DFT results

VHf2N3 (Immm, no. 71) (no spin) was studied in r2SCAN (remark: doubtful: it includes the strain energy of another functional's geometry), where its energy difference E − EFM (reference initialized as FM) equals 494.5 meV per V atom.
Within r2SCAN, SnVS4 (P3m1, no. 156) (no spin) (remark: doubtful: it includes the strain energy of another functional's geometry) is found to have an energy difference E − EFM (reference initialized as FM) of 288.6 meV per V atom.
V2STe2 (P-6m2, no. 187) (spins alternating (11-20) planes) was studied in optB86b-vdW (remark: doubtful: it includes the strain energy of another functional's geometry), where its energy difference E − EFM (reference initialized as FM) equals 19.48 meV per V atom.
VCsBr3 (P6_3/mmc, no. 194) (spins alternating (0001) planes) was studied in PBE (remark: doubtful: it includes the strain energy of another functional's geometry), where its energy difference E − EFM (reference initialized as FM) equals -111.2 meV per V atom.